Calculated properties

Compound, Theory, Remark, Valence offset (film less substrate) [eV], Conduction offset (film less substrate) [eV]
"tetragonal CuInSe2(101)/tetragonal ZnGeAs2(101) interface, coincidence cell 2", r²SCAN+rVV10 with dielectric-dependent hybrid r²SCAN band edges, this method missed its lab check, -0.55, -0.75